Simulation summary

| Formula | Symmetry | System | Method | Remark | Result |
|---|---|---|---|---|---|
| tetragonal titanium trialuminide | I4/mmm | Si solute, chemical potentials bounded by the elemental phases or spontaneous vacancy formation, competing compounds not considered | optB86b-vdW on r2SCAN geometries | the same calculation in r2SCAN missed its lab check; this route is in doubt | equilibrium activation energy of diffusion by Al vacancies, from its most stable site (Ti-rich) 2.67 eV; equilibrium activation energy of diffusion by Al vacancies, from its most stable site (Al-rich) 3.21 eV |
| bare monoclinic HfO2(001) | - | etch step CH3F(g) → CH3 (on 1 O) + F (on 2 Hf) (CH3F breaking its C-F bond), 1.06 nm² cell | transition-state theory on RPBE//r2SCAN+rVV10 | not checked against measurements; the surface is metastable, as it has a lower form | log10 of the rate of crossing the barrier in s⁻¹ (from the gas at 1 Torr, per free site, 250 °C) -10.0; log10 of the rate of crossing the barrier in s⁻¹ (from the gas at 1 Torr, per free site, 600 °C) -5.1 |